First-principles data

Task: estimate the r²SCAN+rVV10 result for a Ni atom (in C3NiO3; bonded to 3 C, and to 2 Ni and Al of the surface) of reacted Ni(CO)4 (split into C3NiO3 (on Al and Ni) and CO (on Ni)) on pristine NiAl (110) facet (coverage 1.08 per nm²) (remark: other products may be lower).
Answer: smallest bond length d(Ni–C) 1.77 Å, longest Ni–C bond 1.93 Å, shortest bond length Ni-Ni (to the surface) 2.40 Å, longest bond length Ni-Ni (to the surface) 2.41 Å, bond length between adsorbate Ni and surface Al 2.51 Å and z − z(top heavy atom of the adsorbate-free surface) 1.8 Å